Computed values

ordered Ba0.5Sr0.5O [P4/mmm], at 12 GPa; DFT (PBE); volume per atom 18 Å³ per atom